First-principles data

Crystal; Space group; Case; Method; Remark; Result
NdP; Fm-3m; (001) surface, 5.8 Å film; PBEsol; -; "nearest-neighbor distance averaged over all atoms 2.815 Å; height difference between the highest and lowest nuclei in the film 2.828 Å; shortest interatomic distance 2.815 Å"
CdMg3Ba4; Im-3m, cubic; -; PBEsol; -; "polycrystalline longitudinal sound velocity 2.913 km s⁻¹; transverse acoustic velocity vT in polycrystalline form 1.668 km s⁻¹; θD from the mean sound velocity 163.8 K"
MnKF3; Pnma, orthorhombic; Fe_Mn defect, sublattice concentration 1/8; LC-ωPBE; not the ground state; "calculated max. energy gap near EF 9.398 eV; calculated electronic gap between occupied and empty levels 9.398 eV; total spin moment ms of the cell 39 Bohr magnetons; maximum spin magnetic moment on a single atom 4.457 Bohr magnetons"
Ti5CN4; I4/mmm, tetragonal; (110) face, film 8.4 angstroms in thickness; LDA; -; E_vac − EF 3.22 eV
Ir3Si2; P-3m1, trigonal; (11-20) face, film 4.0 angstroms in thickness; LDA; -; E_vac − EF 5.27 eV
Ga2RbF7; Cmmm, orthorhombic; -; PBEsol; -; electron effective mass 0.44 m₀
Cd2Pd2Sr3; Immm, orthorhombic; -; r2SCAN; -; DOS near EF (about ±0.4 eV) 0.471 states/eV per atom
Pb5Sr3O8; Cm, monoclinic; -; r²SCAN+rVV10; -; mean atomic volume 17.8 Å3/atom
In7N2PAs4; Imm2; neutral P-on-In antisite (site 5 of 7), 28-atom cell; HSE06; -; calculated electronic gap between occupied and empty levels 0.000 eV
Ba3Ti2O6; I4/mmm; (101) surface, 3.9 Å film; PBEsol; -; DOS near EF (about ±0.2 eV) 1.006 states/eV per atom
Mg2Zn5STe6; R3m; neutral Te vacancy (site 1 of 6), 42-atom cell, from the pure elements; LDA; doubtful: it includes the strain energy of another functional's geometry; formation energy E_f 2.89 eV
Cu10Pt2PdCo; Pm, monoclinic; -; PBEsol; -; "D_calc 11.53 g cm⁻³; nearest-neighbor distance averaged over all atoms 2.519 Å; a 4.521 Å; unit cell dimension b 2.612 Å; length of lattice vector c 14.61 Å; conventional-cell β 95.93 degrees"
RbSnInCl6; P312; (11-20) surface, 14.1 Å film; HISS; -; ionization energy 7.74 eV
HgBiAs; -; (11-20) film, about 8 Å thick, with Cd for the outermost Hg; HSE06; -; electron affinity χ 3.76 eV
PtNiLa2O6; C2/m, monoclinic; Pt_La (q = 0) defect, 30-atom supercell; HSEsol; "not the ground state; doubtful: the moment doesn't fit the electron count, so bands are partly filled on this k-mesh"; "calculated max. energy gap near EF 1.321 eV; calculated electronic gap between occupied and empty levels 0.000 eV; total spin moment ms of the cell 6 Bohr magnetons; maximum spin magnetic moment on a single atom 1.717 Bohr magnetons"
Ni2V4P3; -; film with its surfaces parallel to the (010) planes, approximately 10 Å in thickness, {10-10}-oriented in the parent hexagonal frame, niobium in place of the outermost vanadium; HSEsol; -; calculated bandgap 0.00 eV